Computed values

1. ordered Si0.75Ge0.25 (space group P-4m2, No. 115): B3LYP (remark: doubtful: it includes the strain energy of another functional's geometry) energy of mixing from Ge and Si in the Fd-3m structure 14.84 meV/atom